Computed values

When an H atom (neighbours Ga at 1.58 Å (which has 3 O); nearest O at 2.69 and 2.69 Å) at an O vacancy holding one H (charge +1; as H on metal; the missing O was bonded to 2 In and 1 Ga; nearest metals Ga at 1.8 Å, In at 2.5 Å, In at 2.5 Å, Zn at 3.2 Å and In at 3.6 Å) in amorphous In-Ga-Zn oxide (In:Ga:Zn = 5:1:6) is calculated with r²SCAN (remark: such values missed their lab check, which had only other elements; a learned potential made the glass), the ²H NMR quadrupolar coupling parameter C_Q is 0.071 MHz and the electric field gradient asymmetry parameter is 0.15. We ran r²SCAN on an H atom (of a hydroxyl; nearest O at 0.968 and 2.38 Å; its O has In at 2.21 Å (which has 5 O), In at 2.39 Å (5 O), In at 2.41 Å (5 O)) at interstitial H (charge -1; as a hydroxyl; nearest metals In at 2.6 Å, In at 2.7 Å, In at 2.7 Å, In at 2.7 Å and In at 2.7 Å) in amorphous In-Ga-Zn oxide (In:Ga:Zn = 4:1:1) (remark: such values missed their lab check, which had only other elements; a learned potential made the glass; the structure isn't a minimum in HSE06; it may ionize in a larger cell; metals trap two of the electrons, and in HSE06 such forms are almost never as stable as charge +1) and found that its ²H NMR quadrupolar coupling parameter C_Q is 0.290 MHz and its electric field gradient asymmetry parameter is 0.02.